| Crystal | Space group | Theory | Result |
|---|---|---|---|
| Pd₂SnSe₃ | P-3m1, #164 | r2SCAN | worst-axis ρ0λ 21.1 ×10⁻¹⁶ Ω m² |
| LaIrZn₂ | Cmcm, #63 | r2SCAN | density of states at the Fermi level with spin-orbit coupling 0.54 per eV per atom; cohesive energy with SOC 3.84 eV/atom |